Calculated properties

Compound	System	Functional	Remark	E$_{B}$(Si 2p3/2) (adsorbate-free surface E$_{vac}$ = 0, calibrated to one experimental line) [eV]	ΔBE(Si 2p3/2) vs. the substrate peak [eV]	Initial-state contribution to the Si 2p3/2 core-level shift relative to the substrate peak [eV]	Final-state component of the Si 2p3/2 CLS (referenced to the substrate line) [eV]
adsorbate-free Si(100) with buckled Si-Si dimers in a p(2×2) arrangement	surface Si atom (bonded to 3 Si, and to C of the adsorbate; 0.4 Å below the adsorbate-free surface's top heavy atom) beside intact adsorbed HCOOH, 0.85 nm⁻² coverage	r2SCAN ΔSCF on r2SCAN+rVV10 geometries	at best metastable, as a reacted form is lower	103.98	-0.27	-0.41	0.14